Simulation summary

| formula | system | theory | remark | result |
|---|---|---|---|---|
| the reaction CH3C(CH2)NCHCHN* → CH2C(CH2)NCHCHN* + H* on Al-terminated NiAl(100) | - | harmonic transition-state theory on RPBE//rev-vdW-DF2 | - | log10 of the forward rate constant in s⁻¹ (200 °C) 2.3; log10 of the forward rate constant in s⁻¹ (300 °C) 4.1; log10 of the forward rate constant in s⁻¹ (400 °C) 5.4; log10 of the backward rate constant in s⁻¹ (300 °C, per site at unit coverages) 0.3 |
| fluorinated monoclinic HfO2(-111), with 18.3 F per nm², after 4.6 exchanges per nm² of O for 2 F | one impact of a neutral 25 eV Ar atom, incident along the normal, aimed at a point 0.1 Å from the highest Hf atom, on a line that passes 1.35 Å from F 1.2 Å above the top and 1.67 Å from F 1.0 Å above the top, slab at 0 K | r2SCAN+rVV10 on r2SCAN geometries | not checked against measurements; one trajectory, not a mean | lasting energy change (of the relaxed slab and whatever left it, at rest, over the untouched slab and the free projectile) 1.44 eV |